Formula	Space group	Theory	L* value	Redness (a*)	CIELAB b* (+ yellow, − blue)	C*
LaInGe	P3m1	DFT-r2SCAN	75	0.00	-1	1
CoNi₄Ga₅	P4/mmm	DFT-r2SCAN	70	-2	-1	2
Sr₃ZnRhO₆	R3̄c	DFT-r2SCAN	41	1	-3	4
NbVPd	P-1	DFT-r2SCAN	83	-1	3	4
LuScNi₄	F4̄3m	DFT-r2SCAN	84	5	6	7
Ti₅C₄O	R3̄m	DFT-r2SCAN	72	-6	-5	8
Sr6Bi3O2	I4/mmm	r²SCAN+rVV10	54	-4	-5	6
SrP₅	Pnma	DFT-r2SCAN	67	1	-2	2